{"compound": "HfFeH3", "space_group": "Cmcm", "method": "r2SCAN", "separation of the two highest valence bands in the VBM spin channel [eV]": 0.08}
{"compound": "MnGeO4", "space_group": "I41md", "method": "r2SCAN+U", "separation of the two highest valence bands in the VBM spin channel [eV]": 0.36}
{"compound": "Tl2ScNpSe4", "space_group": "P2/m", "method": "r2SCAN+rVV10", "separation of the two highest valence bands in the VBM spin channel [eV]": 0.08}
{"compound": "Pu3TeBr7", "space_group": "P3m1", "method": "r2SCAN+rVV10", "separation of the two highest valence bands in the VBM spin channel [eV]": 0.00, "energy separation between the spin-up and spin-down valence-band maxima [eV]": 0.87}
{"compound": "Li4CuNpO6", "space_group": "C2", "method": "r2SCAN", "separation of the two highest valence bands in the VBM spin channel [eV]": 0.26}
{"compound": "NiCl2F2", "space_group": "P4/mbm", "method": "r2SCAN+U+rVV10", "separation of the two highest valence bands in the VBM spin channel [eV]": 0.52}
{"compound": "Y3ReO7", "space_group": "C2221", "method": "r2SCAN", "separation of the two highest valence bands in the VBM spin channel [eV]": 0.17}
{"compound": "Tl2CuCdCl6", "space_group": "I4/m", "method": "r2SCAN+rVV10", "separation of the two highest valence bands in the VBM spin channel [eV]": 0.03}
{"compound": "RbKCoBr4", "space_group": "P21/m", "method": "r2SCAN+U+rVV10", "separation of the two highest valence bands in the VBM spin channel [eV]": 0.00}
{"compound": "La3Tc2O10", "space_group": "C2/m", "method": "r2SCAN", "separation of the two highest valence bands in the VBM spin channel [eV]": 0.67}
{"compound": "Li2Cu2PoO6", "space_group": "C2/m", "method": "r2SCAN", "separation of the two highest valence bands in the VBM spin channel [eV]": 0.05}
{"compound": "Nd2Tc2O7", "space_group": "Fd-3m", "method": "r2SCAN", "separation of the two highest valence bands in the VBM spin channel [eV]": 0.00}
{"compound": "LaMgFeSnO6", "space_group": "Pc", "method": "r2SCAN+U", "separation of the two highest valence bands in the VBM spin channel [eV]": 0.00}
{"compound": "Li2Ni3TeO8", "space_group": "C2/m", "method": "r2SCAN+U", "separation of the two highest valence bands in the VBM spin channel [eV]": 0.47}
{"compound": "AlSnIrO6", "space_group": "P-31c", "method": "r2SCAN", "separation of the two highest valence bands in the VBM spin channel [eV]": 0.40}
{"compound": "TlCoF4", "space_group": "C2/c", "method": "r2SCAN+U", "separation of the two highest valence bands in the VBM spin channel [eV]": 0.72}
{"compound": "C9H3Co2FO6", "space_group": "C2/c", "method": "r2SCAN+rVV10", "separation of the two highest valence bands in the VBM spin channel [eV]": 0.00}
{"compound": "Na6MnSe4", "space_group": "P63mc", "method": "r2SCAN+rVV10", "separation of the two highest valence bands in the VBM spin channel [eV]": 0.00}
{"compound": "TlFeTeO6", "space_group": "P-31c", "method": "r2SCAN+U", "separation of the two highest valence bands in the VBM spin channel [eV]": 0.00}
{"compound": "Cs3Re2OCl10", "space_group": "I4/mmm", "method": "r2SCAN+rVV10", "separation of the two highest valence bands in the VBM spin channel [eV]": 0.14}
{"compound": "U3O6S2", "space_group": "Amm2", "method": "r2SCAN+U", "separation of the two highest valence bands in the VBM spin channel [eV]": 0.08}
{"compound": "NaLi2Co(CO3)(PO4)", "space_group": "P21", "method": "r2SCAN+U", "separation of the two highest valence bands in the VBM spin channel [eV]": 0.03}
{"compound": "KSrFeBr5", "space_group": "C2/c", "method": "r2SCAN+U+rVV10", "separation of the two highest valence bands in the VBM spin channel [eV]": 0.00}
{"compound": "LaUMoO6", "space_group": "P-31c", "method": "r2SCAN+U", "separation of the two highest valence bands in the VBM spin channel [eV]": 0.00}
{"compound": "PbRuTeO6", "space_group": "P312", "method": "r2SCAN", "separation of the two highest valence bands in the VBM spin channel [eV]": 0.61}
{"compound": "Fe2P2O7", "space_group": "C2/m", "method": "r2SCAN+U", "separation of the two highest valence bands in the VBM spin channel [eV]": 0.00}
{"compound": "OsBr3Cl", "space_group": "Cc", "method": "r2SCAN+rVV10", "separation of the two highest valence bands in the VBM spin channel [eV]": 0.04}
{"compound": "Rb2LiUCl6", "space_group": "Fm-3m", "method": "r2SCAN+U", "separation of the two highest valence bands in the VBM spin channel [eV]": 0.00}
{"compound": "Na2Mn(SO4)2", "space_group": "C2/c", "method": "r2SCAN+U", "separation of the two highest valence bands in the VBM spin channel [eV]": 0.00}
{"compound": "Ba4Mn2PtO10", "space_group": "Cmce", "method": "r2SCAN+U", "separation of the two highest valence bands in the VBM spin channel [eV]": 0.00}
{"compound": "K2NiMo2O8", "space_group": "Cmce", "method": "r2SCAN+U", "separation of the two highest valence bands in the VBM spin channel [eV]": 0.00}
{"compound": "Na2TlNpS4", "space_group": "P2/m", "method": "r2SCAN", "separation of the two highest valence bands in the VBM spin channel [eV]": 0.07}